Calculated properties

r2SCAN with HSE06 band edges gives the Ho self-interstitial in fergusonite HoTaO4 (C2/c) a unpaired electrons outside 4f shells (charge -3) of 0.00.
r²SCAN gives a neutral O-site vacancy in Cu2In2O5 (Pna2_1) (Wyckoff position 4a at (0.12, 0.19, 0.55), O-rich limit) a formation energy of 3.09 eV.